ωB97M-V//ωB97X-D3(BJ) run on gas-phase dissociation Ga(OMe)2⁺ → Ga(OMe)⁺ + OCH3 (remark: not checked against measurements; unsure, as CCSD(T) disagrees) finished: dissociation energy at 0 K = 2.90 eV
LAK on r2SCAN geometries run on amorphous InGaZnO4 (cooled at 3 K/ps), Zn atom (bonded to 4 O at 1.92 to 2.04 Å), defect-free, quenched sample 3 (remark: such values missed their lab check; a learned potential made the glass) finished: quadrupole coupling C_Q of ⁶⁷Zn = -24.2 MHz
rev-vdW-DF2 run on CH2CHCHCHO adsorbed on Rh(211) finished: net Bader charge on the adsorbate = -0.39 e, work function change on adsorption (one adsorbate per 1.07 nm²) = -0.31 eV, highest harmonic wavenumber of the adsorbate = 3088 cm-1
transition-state theory on rev-vdW-DF2//r2SCAN+rVV10 run on pristine Mo(110), reaction MoO2Cl2 → MoO2Cl* + Cl* at a full inhibitor layer of butylphosphonic acid (bound by BuPO3H2 → PC4H10O3* + ½ H2; 5.9 per nm²), 1.54 nm² surface unit cell, gas-phase pressure of 10 Pa (remark: not checked against measurements; from a constrained structure, not a true saddle; its electronic state is in doubt; the adsorbed precursor is ionized, so this holds only at about one per cell; the final products' energy is unknown; the inhibitors move aside, over an unknown barrier; with estimated vibrations) finished: log10 of the net rate per site in s⁻¹, ignoring competing reactions (250 °C) = -52.7, log10 of the net rate per site in s⁻¹, ignoring competing reactions (400 °C) = -41.2, log10 of the net rate per site in s⁻¹, ignoring competing reactions (550 °C) = -33.9
ωB97X-D3(BJ) run on gas-phase abstraction pathway from IrF6 + CH3 to IrF5 + CH3F (remark: a ground state's spin is unsure) finished: Hirshfeld charge on the Ir in the first product = 0.84 e
r2SCAN-D4//ωB97X-D3(BJ) run on gas-phase reaction of TiI4 with (CH3)2NNH2 to form Ti(CH3N(CH3)NH)I3 by proton transfer and HI elimination (remark: the same calculation in ωB97M-V missed its lab check on activation energies; the saddle lies below the separated products) finished: activation enthalpy at 298 K (from separated reactants, singlet path) = -9.5 kJ/mol
HSE06 (partly with r2SCAN force constants) + T-matrix and Boltzmann transport run on 3C-gallium monophosphide, W-for-Ga substitution (WGa), defect density 1e20 cm-3, +1 charge state, 2 unpaired spins, electron-phonon scattering not included (remark: the same calculation in r2SCAN missed its lab check on dopants that give free carriers; the defect's scattering is probably a little low; leaves out scattering by the defect's spin or reorientation; from a small supercell, whose images affect the defect strongly) finished: mean phonon-defect scattering rate (0.5 THz) = 0.029 ns⁻¹, mean phonon-defect scattering rate (1 THz) = 0.58 ns⁻¹, mean phonon-defect scattering rate (1.5 THz) = 4.7 ns⁻¹, mean phonon-defect scattering rate (2 THz) = 42 ns⁻¹, mean phonon-defect scattering rate (3 THz) = 63 ns⁻¹
ωB97M-V/SMD//B3LYP-D4 run on third transition state in the aqueous cleavage of the Si-O bond of Si(OH)2F-OSi(OH)3 (a cluster model of SiO2) by water (helped by NH4⁺), 3 further explicit waters, etchant at 1 mol/L, associative path; at this point: H transfer finished: Si-O Wiberg bond order (bond to the leaving group) = 0.40, intrinsic atomic orbital charge on the central Si = 1.92 e, intrinsic atomic orbital charge on the leaving O = -0.93 e
r2SCAN run on gallium zinc oxide (amorphous, 1 Ga per 5 Zn), Zn atom (neighbours O at 1.92, 1.98, 2.01, 2.22 and 2.41 Å; nearest metal Ga at 2.93 Å; 2.65 Å from the defect) at interstitial H (charge 0; as H on metal; nearest metals Zn at 1.8 Å, Zn at 1.8 Å, Zn at 2.7 Å, Zn at 2.9 Å and Zn at 2.9 Å) (remark: a learned potential made the glass; this form is never the stable one in HSE06) finished: net s spin on the atom (in its PAW sphere) = -0.002 electrons, net p spin on the atom (in its PAW sphere) = -0.002 electrons, net d spin on the atom (in its PAW sphere) = 0.000 electrons
ωB97M-V/SMD//B3LYP-D4 with no outer waters run on MoF6²⁻ (aq), octahedral, S = 1 finished: HOMO energy = -7.918 eV, LUMO energy (may be a diffuse state) = 0.000 eV, continuum solvation energy = -826.8 kJ/mol, dipole moment (about the center of mass) = 0.00 D
r2SCAN ΔSCF on r2SCAN+rVV10 geometries run on gaseous pentakis(dimethylamido)niobium (Nb(NMe2)5), N atom (bonded to 2 C and Nb; N-C 1.44 to 1.45 Å, N-Nb 2.03 Å; one of 4 alike), isolated-molecule calculation (remark: its lab check passed, but lacked some of these elements) finished: core-level N 1s binding energy (from the vacuum level, calibrated to one measured line) = 402.63 eV, core-level N 1s binding-energy shift (relative to N bonded to 3 H in gaseous NH3) = -2.89 eV, initial-state part of the N 1s shift (relative to N bonded to 3 H in gaseous NH3) = -0.32 eV, final-state (screening) part of the N 1s shift (relative to N bonded to 3 H in gaseous NH3) = -2.57 eV
r2SCAN+rVV10//rev-vdW-DF2 run on adsorbed layer of Ir atoms on Al/Ir-terminated IrAl(110), supercell area of 1.02 nm² (remark: not checked against measurements) finished: mean formation energy per adsorbate (1.0 per nm², against Ir(s)) = 1.82 eV, mean formation energy per adsorbate (15.6 per nm², against Ir(s)) = 0.35 eV
LAK on r2SCAN geometries run on tungsten-doped SnO2 (P42/mnm) with [W_Sn] = 5.7×10²⁰ cm⁻³ (2.08% of that sublattice), periodic charge-neutral doping, pristine r2SCAN lattice constants, SOC not included (remark: not checked against measurements) finished: shift of the valence band edge on doping (aligned at the host's cores) = -0.022 eV, spectral weight kept by the valence band edge = 98 %, share of the valence band edge on W = 0.0 %, spin splitting of the valence band edge (minority minus majority) = 0.000 eV, shift of the conduction band edge on doping (aligned at the host's cores) = 0.030 eV, spectral weight kept by the conduction band edge = 98 %
transition-state theory on r2SCAN+rVV10 run on bare Ru(0001), reaction Ru(dmbd)(CO)3 → Ru(dmbd)(CO)2* + CO* (Ru(dmbd)(CO)3 = tricarbonyl(2,3-dimethylbutadiene)ruthenium) at a full inhibitor layer of pyridine (bound by pyridine → pyridine*; 2.5 per nm²), less one molecule per cell,, 1.57 nm² cell, gas at 10 Pa (remark: not checked against measurements; an unconfirmed saddle; with estimated vibrations) finished: log10 of the net rate per site in s⁻¹, ignoring competing reactions (150 °C) = 4.2, log10 of the net rate per site in s⁻¹, ignoring competing reactions (250 °C) = 4.1, log10 of the net rate per site in s⁻¹, ignoring competing reactions (350 °C) = 3.8
r2SCAN on r2SCAN+rVV10 geometries run on α-cristobalite SiO2(101) surface with 2.4 OSi(CH3)3 and 2.4 OH groups per nm², surface C atom (bonded to 3 H, and to C of the adsorbate; 1.4 Å below the adsorbate-free surface's top heavy atom) beside reacted hexafluoroacetylacetone (enol) (turned into C6H5F6O2 (with CH3 from the slab, on Si)), at a coverage of 0.61/nm² (remark: one of several forms of this termination; other products may be lower) finished: Bader charge of C (ground state) = 0.00 e, Bader charge of C (with the core hole, counting its charge) = -1.13 e
rev-vdW-DF2 with HSE06 band edges run on anatase TiO2 (I41/amd), Si on Ti's site, with the pure elements as reservoirs (remark: not checked against measurements) finished: formation energy with Fermi level in mid gap = 1.76 eV, most stable charge with Fermi level in mid gap = 0.00 e
ωB97M-V//ωB97X-D3(BJ) run on gas-phase dissociative electron attachment e⁻ + WOCl4(SMe2) → WOCl3(SMe2) + Cl⁻ (remark: not checked against measurements) finished: thermochemical threshold energy at 0 K = -1.35 eV
transition-state theory on r2SCAN+rVV10 run on bare (110) face of RuO2, reaction aniline → C6H6N* + H* (by C-H scission), 1.18 nm² surface unit cell, gas-phase pressure of 10 Pa (remark: this method missed its lab check on sticking probabilities; r2SCAN+rVV10's magnetism here may be an artefact; the product can fall back, so it assumes a further step that takes 1 s; with estimated vibrations) finished: log10 of the net rate per site in s⁻¹, ignoring competing reactions (150 °C) = 0.7, log10 of the net rate per site in s⁻¹, ignoring competing reactions (250 °C) = 0.6, log10 of the net rate per site in s⁻¹, ignoring competing reactions (350 °C) = 0.5, log10 of the net rate per site in s⁻¹, ignoring competing reactions (450 °C) = 0.5
rev-vdW-DF2 on r2SCAN+rVV10 geometries run on one Na atom on substrate-free monolayer 1H-MoTe2 with an isolated O_Te point defect in the top Te sublayer (remark: not checked against measurements; a lower path may be missing) finished: barrier to pass through the sheet from where it lands (from above) = 4.16 eV, barrier to pass through the sheet from where it lands (from below) = 3.59 eV
r2SCAN+rVV10 run on Sc-doped wurtzite AlN with Sc on 50% of cation sites, (0001)-oriented film at -2% biaxial strain, single Al24Sc24N48 special quasirandom structure finished: mean Bader charge of Al = 2.49 e, mean Bader charge of Sc = 1.88 e, mean Bader charge of N = -2.18 e
r2SCAN with HSE06 band edges + a hydrogenic model with r2SCAN's band mass run on Al3N4Y (Cm, monoclinic), Ge-for-Y substitution (GeY), ordered phase of the alloy (remark: the host's gap may be too narrow; this method missed its lab check) finished: transition level above valence band (+1/0) = 3.67 eV, transition level below conduction band (+1/0) = 0.04 eV
harmonic transition-state theory on r2SCAN+rVV10//rev-vdW-DF2 run on the reaction Si2* → 2 Si* on Al/Sc-terminated Al3Sc(111) (remark: the same calculation in rev-vdW-DF2 missed its lab check on barriers; the saddle has no imaginary mode on a rigid slab; the barrier may be too low, as DFT didn't follow the whole path) finished: log10 of the forward rate constant in s⁻¹ (200 °C) = 12.9, log10 of the forward rate constant in s⁻¹ (300 °C) = 12.9, log10 of the forward rate constant in s⁻¹ (400 °C) = 12.9, log10 of the backward rate constant in s⁻¹ (300 °C, per site at unit coverages) = 4.2
r2SCAN run on aluminium nitride (P6_3mc, hexagonal), (10-10) cleavage through a layer of substitutional P on N sites, hexagonal wurtzite, phosphorus sheet concentration 1.62 atoms per nm² or 1 for every 4 primitive 2D cells, uncharged cell, split between atomic planes spaced 1.79 Å, each surface exposing both Al and N finished: rigid separation energy (at a rigid opening of 0.25 Å) = 0.547 J/m², rigid separation energy (at a rigid opening of 0.45 Å) = 1.347 J/m², rigid separation energy (at a rigid opening of 0.65 Å) = 2.173 J/m², rigid separation energy (at a rigid opening of 0.9 Å) = 3.082 J/m², rigid separation energy (at a rigid opening of 1.4 Å) = 4.324 J/m², rigid separation energy (at a rigid opening of 2.2 Å) = 5.158 J/m²
B3LYP-D4/C-PCM run on second intermediate formed during Si–N scission of Si(OH)F2-NHSiH3 (Si3N4 cluster model) by aqueous H3PO4, 3 further explicit waters, etchant at 1 mol/L, associative path; at this point: adduct finished: Si-N distance (bond to the leaving group) = 1.938 Å